DFT results

Q: What does SevenNet-l3i5 (machine-learned potential) give for monoclinic YGaO<sub>3</sub> (C2/m)?
A: The lowest Γ-point phonon frequency excluding acoustic modes (imaginary reported as negative) is -70.31 cm-1.